Q: What does LAK with a full core hole on r2SCAN geometries give for an O atom (neighbours In at 2.04 Å (which has 5 O), In at 2.10 Å (5 O), In at 2.11 Å (6 O)) in reduced-density amorphous InGaZnO4 (ρ = 5.53 g cm⁻³) (quenched, defect-free, sample ID 2, 1 eV broadening applied, energy calibrant: measured ZnO peak) (remark: such values missed their lab check; a learned potential made the glass)?
A: The onset energy of the oxygen K-edge NEXAFS spectrum at the 0.25 Mb level is 531.44 eV, the center of gravity of the O K-edge absorption from 528 to 548 eV is 538.22 eV, the X-ray absorption peak energy Ep (O K edge, 1st of 3 peaks) is 533.2 eV, the E_peak (O K-edge XAS, 2nd of 3 peaks) is 536.3 eV and the O K-edge XANES peak position (peak 3 of 3) is 539.7 eV.